Calculated properties

## (11-20)-plane 180° domain wall of wz-AgI, armchair-type inversion domain boundary, (0001) biaxial strain +3%
LDA on r2SCAN+rVV10 geometries results
remark: not checked against measurements; the functionals may have ended in unlike forms of the wall
wall energy: 31 mJ/m²

## (010) 180° DW in polar Pca21-phase Zr0.982Si0.018O2, tetragonal pattern flipped at the wall, polar layers unshifted, local structure as in the Pbca phase, one random solid-solution snapshot, N = 168 sites
r2SCAN on r2SCAN+rVV10 geometries results
remark: not checked against measurements
wall energy: -3 mJ/m²

## (10-10)-plane 180° domain wall of wz-Al0.667Ca0.167Hf0.167N, zigzag-type IDB*, one random solid-solution snapshot, N = 216 sites
HSE06 on r2SCAN+rVV10 geometries results
remark: not checked against measurements
wall energy: 133 mJ/m²
mean barrier for the wall to move one step, held flat: 373 mJ/m²